Computed values

Mg2AgSb (Fm-3m)
functional: GGA-PBEsol
polycrystalline shear modulus in the Voigt-Reuss-Hill approximation: 21.57 GPa
Hill-averaged Young's modulus: 57.50 GPa
C11: 91.17 GPa
C12: 40.43 GPa
C44: 19.35 GPa
polycrystalline Poisson's ratio ν (Hill average): 0.333

Cd5ZnS2Te4 (P3m1, trigonal)
functional: GGA-PBEsol
polycrystalline shear modulus in the Voigt-Reuss-Hill approximation: 15.86 GPa
Hill-averaged Young's modulus: 42.78 GPa
C11: 71.75 GPa
C12: 34.79 GPa
C13: 32.33 GPa
C33: 81.74 GPa

CaZnIn (I4/mmm, tetragonal)
functional: PET-OMat-S (machine-learned potential)
polycrystalline shear modulus in the Voigt-Reuss-Hill approximation: 16.46 GPa
Hill-averaged Young's modulus: 42.69 GPa
C11: 46.48 GPa
C12: 24.05 GPa
C13: 28.71 GPa
C33: 65.41 GPa

Co3IrNi (Cm)
functional: PET-OMat-S (machine-learned potential)
polycrystalline shear modulus in the Voigt-Reuss-Hill approximation: 99.05 GPa
Hill-averaged Young's modulus: 240.3 GPa
largest normal-mode wavenumber at the simulation cell's Brillouin-zone center: 235.0 cm-1
alloy formation enthalpy from the I4/m parent compounds Ir4Ni and Co4Ni: 19.32 meV atom⁻¹
polycrystalline Poisson's ratio ν (Hill average): 0.213
longitudinal acoustic velocity (polycrystalline average): 4.724 km/s

SrPt2Cu3 (P6/mmm)
functional: SevenNet-l3i5 (machine-learned potential)
polycrystalline shear modulus in the Voigt-Reuss-Hill approximation: 41.56 GPa
Hill-averaged Young's modulus: 110.8 GPa
C11: 140.8 GPa
C12: 81.44 GPa
C13: 89.26 GPa
C33: 217.1 GPa

ZrTi5Sn2 (I4/mmm, tetragonal)
functional: SevenNet-l3i5 (machine-learned potential)
polycrystalline shear modulus in the Voigt-Reuss-Hill approximation: 18.51 GPa
Hill-averaged Young's modulus: 52.56 GPa
largest normal-mode wavenumber at the simulation cell's Brillouin-zone center: 197.6 cm-1
polycrystalline Poisson's ratio ν (Hill average): 0.420
longitudinal acoustic velocity (polycrystalline average): 4.629 km/s
isotropic aggregate VS: 1.722 km/s

KNaAl2Si2 (P4mm, tetragonal)
functional: MACE-MPA-0 (machine-learned potential)
polycrystalline shear modulus in the Voigt-Reuss-Hill approximation: 18.13 GPa
Hill-averaged Young's modulus: 46.28 GPa
C11: 63.56 GPa
C12: 19.44 GPa
C13: 23.30 GPa
C33: 51.45 GPa

Pt2BrCl5I2 (Cm)
functional: rVV10
polycrystalline shear modulus in the Voigt-Reuss-Hill approximation: 10.18 GPa
Hill-averaged Young's modulus: 27.56 GPa
largest normal-mode wavenumber at the simulation cell's Brillouin-zone center: 303.5 cm-1
alloy formation enthalpy from the C2/m parent compounds PtCl3I and PtBr3I: -5.07 meV atom⁻¹
polycrystalline Poisson's ratio ν (Hill average): 0.354

Ti4CuInC2 (P-6m2, hexagonal)
functional: PET-OMAD-S (machine-learned potential)
remark: doubtful: the cell is unstable against strain in DFT
polycrystalline shear modulus in the Voigt-Reuss-Hill approximation: 67.05 GPa
Hill-averaged Young's modulus: 172.6 GPa
C11: 253.0 GPa
C12: 85.72 GPa
C13: 81.38 GPa
C33: 215.5 GPa

Ta2WVC4 (Cmmm, orthorhombic)
functional: MACE-MPA-0 (machine-learned potential)
polycrystalline shear modulus in the Voigt-Reuss-Hill approximation: 176.6 GPa
Hill-averaged Young's modulus: 454.1 GPa
polycrystalline Poisson's ratio ν (Hill average): 0.286
longitudinal acoustic velocity (polycrystalline average): 6.797 km/s
isotropic aggregate VS: 3.722 km/s
Debye temperature derived from elastic moduli: 564.3 K

Mg2Si2PSbAs2 (C2)
functional: SevenNet-l3i5 (machine-learned potential)
polycrystalline shear modulus in the Voigt-Reuss-Hill approximation: 19.03 GPa
Hill-averaged Young's modulus: 51.28 GPa
largest normal-mode wavenumber at the simulation cell's Brillouin-zone center: 421.1 cm-1
alloy formation enthalpy from the C2 parent compounds Mg2Si2PAs3 and Mg2Si2PSb3: 12.51 meV atom⁻¹
polycrystalline Poisson's ratio ν (Hill average): 0.347
longitudinal acoustic velocity (polycrystalline average): 4.883 km/s

AlPSe4 (I-4)
functional: GGA-PBEsol
polycrystalline shear modulus in the Voigt-Reuss-Hill approximation: 13.87 GPa
Hill-averaged Young's modulus: 34.23 GPa
C11: 38.46 GPa
C12: 2.61 GPa
C13: 20.87 GPa